{"compound": "CsAuF6 (11-20) surface", "space_group": "R-3", "system": "8.0 Å film", "method": "HISS", "calculated lowest direct bandgap [eV]": 5.623}
{"compound": "CaGeO3 (001) surface", "space_group": "C2/c", "system": "10.7 Å film", "method": "DFT-LDA", "calculated lowest direct bandgap [eV]": 2.841}